First-principles data

r2SCAN run on orthorhombic Bi2 Co2 Sc1 Ta1 [Pmn2₁, No. 31] finished: number of 3d electrons per scandium atom in filled states = 2.0, normalized first moment of the occupied Sc 3d projected density of states about the VBM = -1.73 eV, number of 5d electrons per tantalum atom in filled states = 4.0, normalized first moment of the occupied Ta 5d projected density of states about the VBM = -2.31 eV, number of 3d electrons per cobalt atom in filled states = 8.1, normalized first moment of the occupied Co 3d projected density of states about the VBM = -1.47 eV
r2SCAN run on monoclinic Mg1 Ni1 Sn3 [C2/m, No. 12] finished: E_f = -0.02 eV atom⁻¹
r2SCAN run on tetragonal Co5 Y1 Zr4 [P4/mmm, No. 123] finished: N(E_F) = 0.45 per eV per atom
r2SCAN run on monoclinic Ce3 Ni2 Si4 [C2/m, No. 12] finished: Ni–Si nearest-neighbor distance = 2.26 Å, Ce–Si nearest-neighbor distance = 3.06 Å, Ce–Ni nearest-neighbor distance = 3.07 Å